Calculated properties

| Formula | Symmetry | Method | Result |
|---|---|---|---|
| Os2MgSr3Si3 | P4/nmm, No. 129 | PBEsol | shear modulus 37 GPa; Young's modulus 88 GPa |
| TlIn5Zr2B8O24 | R-3, No. 148 | r2SCAN | density 5.23 g/cm³; cohesive energy 6.07 eV/atom |